{"compound": "Sc₆SnSe₅", "space_group": "C2/m, #12", "system": "v_{Se}⁰ (site 1 of 3), 36 atoms per supercell", "method": "GGA-PBEsol", "near-Fermi-level density of states (DOS, window half-width ≈ 0.4 eV) [states/eV per atom]": 0.522}
{"compound": "Ag2CuSnSe4", "space_group": "I-4", "system": "neutral Sn vacancy, 32-atom cell", "method": "HSE06 hybrid DFT", "near-Fermi-level density of states (DOS, window half-width ≈ 0.4 eV) [states/eV per atom]": 0.562}
{"compound": "TaNi2Zn", "space_group": "P4/mmm", "method": "r2SCAN meta-GGA", "near-Fermi-level density of states (DOS, window half-width ≈ 0.4 eV) [states/eV per atom]": 0.583, "Voigt–Reuss–Hill shear modulus [GPa]": 77.31, "E_Hill [GPa]": 204.5, "ν_VRH": 0.323, "v_L (polycrystal) [km s⁻¹]": 5.006, "transverse elastic wave velocity in the polycrystal [km s⁻¹]": 2.561}
{"compound": "YbAgO₂", "space_group": "R3̄m, #166", "system": "v_{Yb}⁰, 28 atoms per supercell", "method": "GGA-PBEsol", "near-Fermi-level density of states (DOS, window half-width ≈ 0.4 eV) [states/eV per atom]": 2.255}
{"compound": "Y₈FeSb₃Te₂Se₂", "space_group": "C2/m, #12", "method": "DFT-LDA", "near-Fermi-level density of states (DOS, window half-width ≈ 0.4 eV) [states/eV per atom]": 0.550}
{"compound": "RuCo2PtAl4", "space_group": "R-3m", "system": "neutral Al-on-Pt antisite, 32-atom cell", "method": "optB88-vdW", "near-Fermi-level density of states (DOS, window half-width ≈ 0.4 eV) [states/eV per atom]": 0.430}
{"compound": "ErPdCu₄", "space_group": "F4̄3m, #216", "system": "Pt_{Pd}, site fraction 1/4", "method": "HISS", "remark": "doubtful: the cells may be in different spin or electronic states, so their differences needn't come from the stated change", "near-Fermi-level density of states (DOS, window half-width ≈ 0.4 eV) [states/eV per atom]": 0.364, "degree of spin polarisation around E_F [%]": 6.79, "net spin magnetic moment per cell [μ_B]": 13.72, "maximum local spin moment [μ_B]": 3.094}
{"compound": "ZrTi2In5", "space_group": "I4/mmm", "method": "GGA-PBEsol", "near-Fermi-level density of states (DOS, window half-width ≈ 0.4 eV) [states/eV per atom]": 0.585}
{"compound": "AuAg₈In₃", "space_group": "P3m1, #156", "system": "Au_{Ag}⁰ (site 7 of 8), 48 atoms per supercell", "method": "r2SCAN meta-GGA", "remark": "doubtful", "near-Fermi-level density of states (DOS, window half-width ≈ 0.4 eV) [states/eV per atom]": 0.233}
{"compound": "Mg₃CuAl₃Ge₂", "space_group": "P31m, #157", "system": "Ni_{Ge}, site fraction 1/6", "method": "HISS", "near-Fermi-level density of states (DOS, window half-width ≈ 0.4 eV) [states/eV per atom]": 0.208}
{"compound": "Co₅Ni₃Cu₂", "space_group": "Pm, #6", "system": "Ni_{Cu}⁰ (next to 8 Co, 2 Cu and 2 Ni), 40 atoms per supercell", "method": "GGA-PBEsol", "remark": "doubtful: it relaxed to a cell whose proportions differ from the given one's by over 8%", "near-Fermi-level density of states (DOS, window half-width ≈ 0.4 eV) [states/eV per atom]": 1.082, "degree of spin polarisation around E_F [%]": -66.20, "net spin magnetic moment per cell [μ_B]": 40.92, "maximum local spin moment [μ_B]": 1.717}
{"compound": "SrPd2SnAs", "space_group": "Cmme", "system": "Pb substituting for As, 1 in 6", "method": "GGA-PBEsol", "near-Fermi-level density of states (DOS, window half-width ≈ 0.4 eV) [states/eV per atom]": 0.498}
{"compound": "Ni₇Ag₂", "space_group": "P3̄1m, #162", "system": "v_{Ni}⁰ (next to 6 Ag and 6 Ni), 27 atoms per supercell", "method": "DFT-LDA", "near-Fermi-level density of states (DOS, window half-width ≈ 0.4 eV) [states/eV per atom]": 1.497, "degree of spin polarisation around E_F [%]": -60.05, "maximum local spin moment [μ_B]": 0.623}
{"compound": "Ru₂RhAl₃", "space_group": "P3̄m1, #164", "method": "HSE12s", "near-Fermi-level density of states (DOS, window half-width ≈ 0.4 eV) [states/eV per atom]": 0.283}
{"compound": "Hf3CSb", "space_group": "Cmcm", "system": "B substituting for C, 1 in 6", "method": "r2SCAN+D3(BJ)-ATM", "near-Fermi-level density of states (DOS, window half-width ≈ 0.4 eV) [states/eV per atom]": 0.395}
{"compound": "TiFe₂Zn₂₀", "space_group": "Fd3̄m, #227", "method": "r2SCAN-L", "near-Fermi-level density of states (DOS, window half-width ≈ 0.4 eV) [states/eV per atom]": 0.344}